Simulation summary

Q: What does r²SCAN give for a (010) slab of Y3Si (Pnma) (Y-terminated, with YSi beneath)?
A: The E_vac − EF is 2.86 eV.

Task: estimate the r²SCAN result for a (110) slab of filled skutterudite LaRu4As12 (terminated by half a layer of As, with As beneath).
Answer: E_vac − EF 4.98 eV

Q: What does r²SCAN give for a (111) slab of Heusler Co2NbAl (terminated by half a layer of Al, with Co beneath)?
A: The E_vac − EF is 4.55 eV.

Q: What does r²SCAN give for a (110) slab of L12 Fe3Ga (terminated by half a layer of Fe, with FeGa beneath)?
A: The E_vac − EF is 4.13 eV.

Task: estimate the r²SCAN result for a (001) slab of Ta6MoIr (I4/mmm) (terminated by half a layer of MoIr, with 2 Ta beneath).
Answer: E_vac − EF 3.97 eV

Q: What does r²SCAN give for a (100) slab of Na14LiBa14N6 (Fm-3m) (N-terminated, with 4 Ba beneath)?
A: The E_vac − EF is 2.05 eV.

Task: estimate the r²SCAN result for a (0001) slab of NiAuIn2 (P-3m1) (terminated by half a layer of Au, with In beneath).
Answer: E_vac − EF 3.76 eV

Q: What does r²SCAN give for the (10-10) surface of Ba6Ru3O14 (P3) (ending in O over O and Ba)?
A: The E_vac − EF is 3.01 eV.